At the rev-vdW-DF2 level, the Pt_5 cluster on a 1T-PtSe2 monolayer (lowest form found, unreacted with the surface) (remark: the same calculation in r2SCAN+rVV10 missed its lab check; rests on an intact structure that is metastable against reacting with the surface) shows a cluster binding energy per atom vs. separated adatoms on the surface (positive = bound) of 0.93 eV, a reaction energy for cluster(N) → cluster(N−1) + isolated adatom, all adsorbed of 1.43 eV, a per-atom energy with the bulk metal as zero of 1.76 eV and an energy required to break up into separate 3- and 2-atom clusters on the surface of 2.33 eV.
At the PBEsol level, a 3-atom Pt cluster on bare RuO2(110) (lowest form found, unreacted with the surface) (remark: the same calculation in r2SCAN+rVV10 missed its lab check; the slab's magnetism may be an artefact) shows a cluster binding energy per atom vs. separated adatoms on the surface (positive = bound) of 1.01 eV and a per-atom energy with the bulk metal as zero of 1.73 eV.